Simulation summary

PBE+U run on braunite (Mn7SiO12) finished: elastic tensor component C33 = 262 GPa, elastic tensor component C44 = 51.2 GPa, elastic tensor component C66 = 19.6 GPa
r²SCAN+D3 run on spodumene (LiAlSi2O6) finished: elastic tensor component C33 = 292 GPa, elastic tensor component C44 = 105 GPa, elastic tensor component C66 = 87.4 GPa